Within Boltzmann equation in the hybrid HSE06, orthorhombic LuCuO3 [Pnma] is found to have a relative weight of the Wigner coherence term in κ_lat at 300 K (BTE with the HSE06 hybrid functional) of 4.71 %, a maximum-to-minimum directional phonon thermal conductivity ratio at 300 K from HSE06 of 2.4, a smallest principal value of the lattice thermal conductivity tensor at 300 K (HSE06) of 4.02 W/mK, an average frequency-normalised phonon broadening at 300 K at the HSE06 level of 1.6 % and a HSE06-BTE ⟨κl⟩ at 300 K of 6.40 W/mK.
Pb2HfGeO6 [R3m] was studied in DFT (r2SCAN), where its magnetic moment per atom equals 0.00 μ_B/atom.
Within r2SCAN+rVV10, orthorhombic HgGaAsBr2 [Fddd] is found to have a density ρ of 5.90 g/cm3, an energy relative to competing phases of 13 meV atom⁻¹ and a crystal binding energy relative to isolated atoms of 2.54 eV atom⁻¹.
Within r2SCAN+D4, a trigonal AuSbTe4(0001) slab [P-3m1] is found to have a surface energy per unit area of 0.17 J m-2.
orthorhombic Sr2Ge was studied in AMSET without the carriers' screening of phonons (r2SCAN's bands fitted to HSE06's, with spin-orbit coupling), where its μn at 600 K from AMSET equals 50 cm²/(V s), its thermoelectric power from AMSET for 10¹⁹ electrons/cm³ at 600 K equals -260 uV/K, its electron drift mobility along the second-best axis at T = 600 K from AMSET equals 26 cm²/(V s), its intrinsic electron–polar-phonon scattering rate at 600 K equals 108.4 per ps, its ratio of POP to total scattering rate for electrons in the pristine crystal at T = 600 K equals 98 % and its σ (AMSET, ne = 10¹⁹ cm⁻³, T = 600 K) equals 73 S/cm.
Within r2SCAN with spin-orbit coupling, by independent particles and with the shift to G0W0's gap, where absorption reaches 1 per μm, Rb4Au3Br [Im-3m] (gap: G0W0, wavelength: 589, thickness: 500) is found to have an absorption onset (α = 1 μm⁻¹) with SOC of 2.82 eV.
trigonal WRe3O [P-3m1] was studied in r2SCAN, with independent particles, where its 365 nm k value of the film equals 2.51 and its film refractive index at 365 nm equals 3.75.
tetragonal V11RuSi4 [I-42m] (spin-orbit: if heavy) was studied in DFT (r2SCAN), where its r2SCAN logarithmically averaged phonon energy ħω_log, with the spin-orbit coupling correction if any equals 27.6 meV, its defect-free London length λL calculated with r2SCAN, including the spin-orbit correction if any equals 131 nm, its intrinsic coherence length ξ0 (r²SCAN, SOC-corrected where applicable) equals 7 nm, its relative spread of the superconducting gap over the Fermi surface (r2SCAN, with any SOC correction) equals 41 % and its λ⟨ω²⟩ (r2SCAN, with any SOC correction) equals 759 meV².
Within r2SCAN+rVV10, an orthorhombic CuPd3O4(201) slab [Cmmm] is found to have a vacuum work function of 5.30 eV.
Within r2SCAN+rVV10, a rhombohedral Ag3Au3Ge10P12(21-31) slab [R3m] is found to have a surface energy per unit area of 0.75 J m-2.
Within DFT (r2SCAN), cubic MgNiP [F-43m] is found to have a B0 of 117 GPa.
Within Ziman's formula (on r2SCAN's electron-phonon coupling, with PBEsol's spin-orbit correction), orthorhombic Y3Pd7Au2 [Cmmm] (spin-orbit: if heavy) is found to have a (1/ρ)(dρ/dT) of the phonon-limited resistivity at 300 K in r2SCAN with any SOC correction of 0.354 % per K.